First-principles data

tetragonal intermetallic Zr2MoPt [P4/mmm] / DFT-r2SCAN / average net Bader charge per Zr atom 1.38 e / average net Bader charge per Mo atom -1.07 e / average net Bader charge per Pt atom -1.69 e
orthorhombic yttrium platinum germanide (Y2PtGe6) [Amm2] / DFT-r2SCAN / average net Bader charge per Y atom 1.69 e / average net Bader charge per Pt atom -1.42 e / average net Bader charge per Ge atom -0.33 e
orthorhombic intermetallic Ti5WRu6 [Immm] / DFT-r2SCAN / average net Bader charge per Ti atom 1.45 e / average net Bader charge per W atom 0.50 e / average net Bader charge per Ru atom -1.29 e
rhombohedral cesium molybdenum sulfide (Cs2Mo15S19) [R-3c] / DFT-r2SCAN / average net Bader charge per Cs atom 0.85 e / average net Bader charge per Mo atom 1.02 e / average net Bader charge per S atom -0.89 e
Ra2MoF8 [C2/m] / r²SCAN+U / average net Bader charge per Ra atom 1.78 e / average net Bader charge per Mo atom 2.64 e / average net Bader charge per F atom -0.78 e
SbTe [Imm2] / r²SCAN+rVV10 / average net Bader charge per Sb atom 0.35 e / average net Bader charge per Te atom -0.35 e
triclinic C22H34I6N2Pd2 [P-1] / r²SCAN+rVV10 / average net Bader charge per N atom -1.33 e / average net Bader charge per H atom 0.04 e / average net Bader charge per Pd atom 0.15 e / average net Bader charge per C atom 0.12 e / average net Bader charge per I atom -0.29 e
monoclinic C2H8N8O6Sr [C2/c] / r²SCAN+rVV10 / average net Bader charge per Sr atom 1.71 e / average net Bader charge per C atom 1.03 e / average net Bader charge per O atom -1.07 e / average net Bader charge per N atom -0.29 e / average net Bader charge per H atom 0.62 e